formula	symmetry	functional	result
Na2PtCl6	P21/c	r2SCAN+rVV10	lowest optical vibration 36 cm⁻¹; highest vibration at Γ, with the longitudinal shift 341 cm⁻¹; frequency of Na in step with its own copies 136 cm⁻¹
TaScS$_4$	P2	r2SCAN+rVV10	lowest optical vibration 90 cm⁻¹; highest vibration at Γ, with the longitudinal shift 386 cm⁻¹